Calculated properties

We ran PBE0-D3(BJ)/SMD//B3LYP-D4 on the aqueous cleavage of the Ga-O bond of Ga(OH)2(H2O)-OSn(OH)3 (a cluster model of an oxide of In, Ga, Zn or Sn, such as IGZO or ITO) by HF2⁻ (3 additional explicit H₂O, etchant at 1 mol L⁻¹, path starting with binding of the new group at the metal center) (remark: this method missed its lab check; the change with temperature is unreliable; the metal has fewer neighbors than in many solids, so may react far more easily than its film; the metal may hold too few waters; ωB97M-V's barriers on metals are below measured ones; forms with a further bridge, which can be much lower, were left out) and found that its log10 of the Eyring rate per bond in s⁻¹ (80 °C, 1 mol/L of etchant) is 8.8. We ran ωB97M-V/C-PCM//B3LYP-D4 on the aqueous cleavage of the Si-O bond of Si(OH)3-OSO2OH (a cluster model of SiO2 in sulfuric acid) by H2PO4⁻ (3 additional explicit H₂O, etchant at 1 mol L⁻¹, associative reaction path) (remark: this method missed its lab check; the change with temperature is unreliable) and found that its log10 of the Eyring rate per bond in s⁻¹ (80 °C, 1 mol/L of etchant) is 7.7 and its log10 of the Eyring rate per bond in s⁻¹ (160 °C, 1 mol/L of etchant) is 8.3. We ran ωB97M-V/C-PCM//B3LYP-D4 on the acid (H3O⁺) hydrolysis of the Sc–O bond of the Sc silicate cluster model Sc(OH)2(H2O)–OSi(OH)3 in water (reactants plus 3 explicit H2O, etchant conc. 1 M, hydrolysis route) (remark: this method missed its lab check; the change with temperature is unreliable; the metal has fewer neighbors than in many solids, so may react far more easily than its film; the metal may hold too few waters; ωB97M-V's barriers on metals are below measured ones; forms with a further bridge, which can be much lower, were left out) and found that its log10 of the Eyring rate per bond in s⁻¹ (80 °C, 1 mol/L of etchant) is 3.1 and its log10 of the Eyring rate per bond in s⁻¹ (160 °C, 1 mol/L of etchant) is 4.7. When the aqueous cleavage of the Sn-O bond of Sn(OH)3-OSn(OH)2CH3 (a cluster model of a tin-oxo resist) by HF with H3O⁺ (via initial addition of the incoming ligand to the metal, 1 M etchant as a preformed complex, 3 added explicit waters) is calculated with PBE0-D3(BJ)/SMD//B3LYP-D4 (remark: this method missed its lab check; the change with temperature is unreliable; the metal has fewer neighbors than in many solids, so may react far more easily than its film; the metal may hold too few waters; ωB97M-V's barriers on metals are below measured ones; forms with a further bridge, which can be much lower, were left out), the log10 of the Eyring rate per bond in s⁻¹ (80 °C, 1 mol/L of preassociated etchant) is 7.2. We ran r2SCAN-D4/SMD//B3LYP-D4 on the aqueous cleavage of the Si-O bond of Si(OH)3-OB(OH)3⁻ (a cluster model of borosilicate glass) by water (helped by NH3) (3 further explicit waters, etchant at 1 mol/L, associative path) (remark: this method missed its lab check; the change with temperature is unreliable) and found that its log10 of the Eyring rate per bond in s⁻¹ (80 °C, 1 mol/L of etchant) is 3.6. We ran r2SCAN-D4/SMD//B3LYP-D4 on the wet-etch step in which HBr in water breaks the Ti-O bond of the TiO2 cluster model Ti(OH)3-OTi(OH)3 (via initial addition of the incoming ligand to the metal, 1 M etchant as a preformed complex, 3 added explicit waters) (remark: this method missed its lab check; the change with temperature is unreliable; rough, as its top isn't a saddle; the metal has fewer neighbors than in many solids, so may react far more easily than its film; the metal may hold too few waters; ωB97M-V's barriers on metals are below measured ones; forms with a further bridge, which can be much lower, were left out) and found that its log10 of the Eyring rate per bond in s⁻¹ (80 °C, 1 mol/L of preassociated etchant) is 4.6. When the wet-etch step in which HCl in water breaks the Zn-Se bond of the ZnSe cluster model Zn(OH)(H2O)2-SeH (via initial addition of the incoming ligand to the metal, 1 M etchant as a preformed complex, 3 added explicit waters) is calculated with PBE0-D3(BJ)/SMD//B3LYP-D4 (remark: this method missed its lab check; the change with temperature is unreliable; the metal has fewer neighbors than in many solids, so may react far more easily than its film; the metal may hold too few waters; ωB97M-V's barriers on metals are below measured ones), the log10 of the Eyring rate per bond in s⁻¹ (80 °C, 1 mol/L of preassociated etchant) is 4.3. When acid hydrolysis of the Si–O bond in SiF3-OZr(OH)3 (zirconium silicate cluster model) with H3O⁺ in aqueous solution (3 additional explicit H₂O, etchant at 1 mol L⁻¹, associative reaction path) is calculated with r2SCAN-D4/SMD//B3LYP-D4 (remark: this method missed its lab check; the change with temperature is unreliable; the metal has fewer neighbors than in many solids, so may react far more easily than its film; the metal may hold too few waters; forms with a further bridge, which can be much lower, were left out), the log10 of the Eyring rate per bond in s⁻¹ (80 °C, 1 mol/L of etchant) is 5.1 and the log10 of the Eyring rate per bond in s⁻¹ (160 °C, 1 mol/L of etchant) is 6.1. When Si–Ge bond cleavage in Si(GeH3)(OH)2-GeH3 (SiGe cluster model) by HF with HCl in aqueous solution (reactants plus 3 explicit H2O, preformed etchant complex conc. 1 M, associative mechanism) is calculated with r2SCAN-D4/SMD//B3LYP-D4 (remark: this method missed its lab check; the change with temperature is unreliable; ωB97M-V's barriers for Ge and SiGe are far above those from measured etch rates), the log10 of the Eyring rate per bond in s⁻¹ (80 °C, 1 mol/L of preassociated etchant) is 0.6. We ran ωB97M-V/C-PCM//B3LYP-D4 on NH3-assisted hydrolysis of the Si–N bond in the silicon nitride cluster model Si(NHSiH3)(NH2)2-NHSiH3 in aqueous solution (3 additional explicit H₂O, etchant at 1 mol L⁻¹, associative reaction path) (remark: this method missed its lab check; the change with temperature is unreliable; ωB97M-V's Si-N barriers are far below those from measured etch rates) and found that its log10 of the Eyring rate per bond in s⁻¹ (80 °C, 1 mol/L of etchant) is -0.8. We ran LC-ωPBE-D3(BJ)/SMD//B3LYP-D4 on cleavage of Ge–O in Ge(GeH3)(OH)2–OGeH3 by OH⁻ (aq.), native Ge oxide cluster model (3 additional explicit H₂O, etchant at 1 mol L⁻¹, associative reaction path) (remark: this method missed its lab check; the change with temperature is unreliable) and found that its log10 of the Eyring rate per bond in s⁻¹ (80 °C, 1 mol/L of etchant) is 5.1. When the aqueous cleavage of the Si-O bond of Si(OSiH3)(OH)2-OSiH3 (a cluster model of SiO2) by water (1 further explicit water, in pure water, associative path) is calculated with r2SCAN-D4/SMD//B3LYP-D4 (remark: this method missed its lab check; the change with temperature is unreliable), the log10 of the Eyring rate per bond in s⁻¹ (80 °C, in pure water) is -3.5 and the log10 of the Eyring rate per bond in s⁻¹ (160 °C, in pure water) is -2.1. When the aqueous-phase hydrolysis of the Si-Ge linkage by water in the SiH2(GeH3)-GeH3 cluster representing SiGe (pure water, 2 explicit water molecules added, direct reaction, no adduct formed) is calculated with LC-ωPBE-D3(BJ)/SMD//B3LYP-D4 (remark: this method missed its lab check; the change with temperature is unreliable; rough, as its top isn't a saddle; ωB97M-V's barriers for Ge and SiGe are far above those from measured etch rates), the log10 of the Eyring rate per bond in s⁻¹ (80 °C, in pure water) is -10.1 and the log10 of the Eyring rate per bond in s⁻¹ (160 °C, in pure water) is -7.3. When the cleavage of the Si-N bond in Si(OH)3-NH2 (a Si3N4 model cluster) by aqueous F⁻ (6 additional explicit H₂O, etchant at 1 mol L⁻¹, associative reaction path) is calculated with LC-ωPBE-D3(BJ)/SMD//B3LYP-D4 (remark: this method missed its lab check; the change with temperature is unreliable; ωB97M-V's Si-N barriers are far below those from measured etch rates), the log10 of the Eyring rate per bond in s⁻¹ (80 °C, 1 mol/L of etchant) is 5.6. When the aqueous cleavage of the Si-O bond of Si(OH)F2-OH by F⁻ with NH4⁺ (reactants plus 3 explicit H2O, preformed etchant complex conc. 1 M, associative mechanism) is calculated with ωB97M-V/C-PCM//B3LYP-D4 (remark: this method missed its lab check; the change with temperature is unreliable), the log10 of the Eyring rate per bond in s⁻¹ (80 °C, 1 mol/L of preassociated etchant) is 4.8. We ran LC-ωPBE-D3(BJ)/SMD//B3LYP-D4 on the aqueous cleavage of the Si-H bond of Si-H at a corner of a ten-atom cage cut from silicon and capped with H, as on a (111) face (a cluster model of silicon) by OH⁻ with N(CH3)4⁺ (3 further explicit waters, etchant at 1 mol/L, its parts already together, associative path) (remark: this method missed its lab check; the change with temperature is unreliable) and found that its log10 of the Eyring rate per bond in s⁻¹ (80 °C, 1 mol/L of preassociated etchant) is -0.1. When OH⁻ cleavage of the Ge-O bond in Ge(SiH3)3-OH, a cluster model of SiGe, in aqueous solution (3 additional explicit H₂O, etchant at 1 mol L⁻¹, associative reaction path) is calculated with r2SCAN-D4/SMD//B3LYP-D4 (remark: this method missed its lab check; the change with temperature is unreliable), the log10 of the Eyring rate per bond in s⁻¹ (80 °C, 1 mol/L of etchant) is 7.5. We ran r2SCAN-D4/SMD//B3LYP-D4 on the H3PO4-aided aqueous reaction of water with the SiO2 model cluster Si(OH)3-OSi(OH)F2 that breaks the Si–O bond (3 additional explicit H₂O, etchant at 1 mol L⁻¹, associative reaction path) (remark: this method missed its lab check; the change with temperature is unreliable) and found that its log10 of the Eyring rate per bond in s⁻¹ (80 °C, 1 mol/L of etchant) is 2.6 and its log10 of the Eyring rate per bond in s⁻¹ (160 °C, 1 mol/L of etchant) is 2.4. When Si–Si bond scission by aqueous OH⁻ in SiF3-Si(SiH3)2GeH3 (SiGe cluster model) (3 additional explicit H₂O, etchant at 1 mol L⁻¹, associative reaction path) is calculated with r2SCAN-D4/SMD//B3LYP-D4 (remark: this method missed its lab check; the change with temperature is unreliable), the log10 of the Eyring rate per bond in s⁻¹ (80 °C, 1 mol/L of etchant) is 5.5. We ran DLPNO-CCSD(T)/CBS//B3LYP-D4 plus ωB97M-V/SMD solvation on the aqueous cleavage of the Si-C bond of SiF3-C≡CH (a cluster model of a low-k film, as made or after a plasma) by water (associative route in pure H₂O, 3 explicit waters in addition to the reactants) (remark: this method missed its lab check; the change with temperature is unreliable) and found that its log10 of the Eyring rate per bond in s⁻¹ (80 °C, in pure water) is -2.2 and its log10 of the Eyring rate per bond in s⁻¹ (160 °C, in pure water) is -0.8. When the aqueous cleavage of the Si-C bond of SiF3-CH=CH2 (a cluster model of a low-k film, as made or after a plasma) by water (3 further explicit waters, in pure water, associative path) is calculated with r2SCAN-D4/SMD//B3LYP-D4 (remark: this method missed its lab check; the change with temperature is unreliable), the log10 of the Eyring rate per bond in s⁻¹ (80 °C, in pure water) is -2.3 and the log10 of the Eyring rate per bond in s⁻¹ (160 °C, in pure water) is -1.0. We ran PBE0-D3(BJ)/SMD//B3LYP-D4 on the aqueous cleavage of the Sn-O bond of Sn(OH)3-OSn(OH)3 (a cluster model of SnO2) by acetic acid (3 further explicit waters, etchant at 1 mol/L, a path on which the metal first binds the new group) (remark: this method missed its lab check; the change with temperature is unreliable; the metal has fewer neighbors than in many solids, so may react far more easily than its film; the metal may hold too few waters; ωB97M-V's barriers on metals are below measured ones; forms with a further bridge, which can be much lower, were left out) and found that its log10 of the Eyring rate per bond in s⁻¹ (80 °C, 1 mol/L of etchant) is 6.1. We ran r2SCAN-D4/SMD//B3LYP-D4 on the cleavage of the Ta–O bond by aqueous OH⁻ in the TaO(OH)2-OTaO(OH)2 cluster model of Ta2O5 (reactants plus 4 explicit H2O, etchant conc. 1 M, hydrolysis route) (remark: this method missed its lab check; the change with temperature is unreliable; the metal has fewer neighbors than in many solids, so may react far more easily than its film; the metal may hold too few waters; ωB97M-V's barriers on metals are below measured ones; forms with a further bridge, which can be much lower, were left out) and found that its log10 of the Eyring rate per bond in s⁻¹ (80 °C, 1 mol/L of etchant) is 4.3. When HF attack with H3O⁺ on the Ge-Ge bond of GeH2(OH)-GeH3 in aqueous solution (germanium cluster model) (direct reaction with 1 M pre-associated etchant without forming an adduct, 3 extra explicit solvent waters) is calculated with LC-ωPBE-D3(BJ)/SMD//B3LYP-D4 (remark: this method missed its lab check; the change with temperature is unreliable; ωB97M-V's barriers for Ge and SiGe are far above those from measured etch rates), the log10 of the Eyring rate per bond in s⁻¹ (80 °C, 1 mol/L of preassociated etchant) is -13.7.